polar orthorhombic ZrO2 (space group Pca2_1) with 6.25% of the cations replaced by Gd and 3.12% of the anions replaced by F, stress-free, Zr30Gd2O62F2 SQS supercell, one configuration
functional: r2SCAN+rVV10
unit-cell volume per cation site: 34.42 Å3
mean displacement of the anions along the polar axis from the cubic fluorite positions: 0.279 Å

Cd-doped rocksalt ZnO with 41.7% of the cation sites substituted, stress-free, Zn28Cd20O48 SQS supercell, one configuration
functional: r2SCAN+rVV10
unit-cell volume per cation site: 22.16 Å3

wurtzite GaN with Dy on 25% of the cation sites, stress-free, one quasi-random Ga36Dy12N48 cell, uniform polarization reversal through the layered hexagonal structure
functional: r2SCAN+rVV10
remark: 4f levels left out
V‡ per cation site: 25.05 Å3
c/a ratio at the transition state: 1.376
computed energy gap (at the transition state): 1.43 eV

ferroelectric orthorhombic (Pca2_1) Hf0.5Zr0.5O2 with 6.25% uncompensated oxygen vacancies (per O site), stress-free, Hf16Zr16O60 SQS supercell, one configuration
functional: r2SCAN+rVV10
unit-cell volume per cation site: 33.19 Å3
mean displacement of the anions along the polar axis from the cubic fluorite positions: 0.326 Å

Sc-doped layered hexagonal GaN (25% of cation sites, layers held flat), on a wurtzite-phase (0001) template at +1% epitaxial strain, single quasirandom Ga36Sc12N48 supercell
functional: r2SCAN+rVV10
unit-cell volume per cation site: 22.64 Å3
c/a ratio: 1.455
average in-plane stress (positive = tensile, negative = compressive): -14.9 GPa

HfO2 (polar orthorhombic, No. 29) doped with Gd and Nb on 3.12% and 3.12% of the cation sites respectively, zero external stress, one special quasi-random Hf30GdNbO64 cell, domain-wall-free switching with interchange of the spacer and polar layers
functional: r2SCAN+rVV10
remark: another path to the same state is lower; 4f levels left out
V‡ per cation site: 35.37 Å3
computed energy gap (at the transition state): 3.96 eV

ZB GaN containing 25% lutetium (cation basis), stress-free, Ga36Lu12N48 SQS supercell, one configuration
functional: r2SCAN+rVV10
unit-cell volume per cation site: 24.97 Å3

Be-substituted polar orthorhombic HfO2 with Be on 3.12% of cation sites and 1.56% of the O sites vacant to compensate it, (111) film, biaxial strain ε = +2%, one quasi-random cation arrangement in a Hf31BeO63 cell
functional: r2SCAN+rVV10
unit-cell volume per cation site: 33.87 Å3
mean displacement of the anions along the polar axis from the cubic fluorite positions: 0.233 Å
average in-plane stress (positive = tensile, negative = compressive): 5.5 GPa

wurtzite-structure GaN containing 16.7 at.% zinc and 16.7 at.% zirconium relative to total cations, fully relaxed, one Ga32Zn8Zr8N48 SQS, lowest unconstrained polarization switching pathway found for 48 f.u.
functional: r2SCAN+rVV10
V‡ per cation site: 24.60 Å3
c/a ratio at the transition state: 1.611
computed energy gap (at the transition state): 1.78 eV

rock-salt GaN co-doped with 8.33 at.% Ca and 8.33 at.% Si (cation basis), stress-free, Ga40Ca4Si4N48 SQS supercell, one configuration
functional: r2SCAN+rVV10
unit-cell volume per cation site: 19.35 Å3

Mg-doped layered hexagonal ZnO (50% of cation sites, layers held flat), on a wurtzite-phase (0001) template at 0% epitaxial strain, single quasirandom Zn24Mg24O48 supercell
functional: r2SCAN+rVV10
unit-cell volume per cation site: 20.93 Å3
c/a ratio: 1.412
average in-plane stress (positive = tensile, negative = compressive): -22.6 GPa

GaN (wurtzite), In content 16.7% of cation sites, zero stress, single Ga40In8N48 SQS, homogeneous polarization switching via the nonpolar h-BN-like phase
functional: r2SCAN+rVV10
V‡ per cation site: 23.46 Å3
c/a ratio at the transition state: 1.418
computed energy gap (at the transition state): 1.49 eV